Computed values

At the r2SCAN+rVV10 level, the band of the Si-O stretch of OH bonded to Si (mixed with the motion of the slab's own bonds; the higher in wavenumber of 2 such; 2 modes per cell) at the reacting site before the step O-H* + O-Hf(C5H5)(NMe2)2* → (O)2Hf(C5H5)(NMe2)* + HNMe2 (earlier: HfCp(NMe2)3 binds at O-H and loses NMe2 as HNMe2) on amorphous SiO2 with 4.1 OH per nm² (1.5 nm² cell) (remark: such values missed their lab check in r2SCAN+rVV10; one small patch, and a learned potential made the glass) shows a harmonic wavenumber of the band's lowest mode of 982 cm-1, a harmonic wavenumber of the band's highest mode of 1008 cm-1, a harmonic wavenumber (as seen by a field normal to the surface) of 1008 cm-1 and a harmonic wavenumber (as seen by a field parallel to the surface) of 990 cm-1.